crystal; symmetry; method; result
NpB2O6; C2, #5; r²SCAN+rVV10; "B–O nearest-neighbor distance 1.33 Å; Np–O nearest-neighbor distance 1.75 Å"
La2MgP2; P4/mbm, #127; DFT-r2SCAN; bulk modulus B 70 GPa
Ge2TeI2; R-3m, #166; r²SCAN+rVV10; "m_h* (ab plane) 0.28 m_e; m*_h,∥c 1.1 m_e"
Na7Al(CO3)2(HCO3)2F4; P-1; DFT-r2SCAN; "Al 3p PDOS per atom integrated over occupied states 0.6; mean energy of the filled aluminum 3p states measured from the valence band edge -5.41 eV; H 1s PDOS per atom integrated over occupied states 0.4; mean energy of the filled hydrogen 1s states measured from the valence band edge -8.06 eV; C 2p PDOS per atom integrated over occupied states 1.4; mean energy of the filled carbon 2p states measured from the valence band edge -5.80 eV"
Sc2Fe3Si; P63/mmc; DFT-r2SCAN; (ρλ)_max (worst transport axis) 108 ×10⁻¹⁶ Ω m²
CrAu4Zn3; R-3m, #166; DFT-r2SCAN; "Cr 3d partial density of states at the Fermi level per eV per Cr atom 0.50; Au 5d partial density of states at the Fermi level per eV per Au atom 0.058; Zn 3d partial density of states at the Fermi level per eV per Zn atom 0.005"
BaNi2Bi2; I4/mmm, #139; DFT-r2SCAN; "Ni–Bi nearest-neighbor distance 2.60 Å; Ba–Ni nearest-neighbor distance 3.70 Å"
RuIrTe6; P-1, #2; r²SCAN+rVV10; "Ru 4d PDOS per atom integrated over occupied states 7.5; normalized first moment of the occupied Ru 4d projected density of states about E_F -2.42 eV; Ir 5d PDOS per atom integrated over occupied states 8.1; normalized first moment of the occupied Ir 5d projected density of states about E_F -3.18 eV; Te 5s PDOS per atom integrated over occupied states 1.9; normalized first moment of the occupied Te 5s projected density of states about E_F -11.64 eV"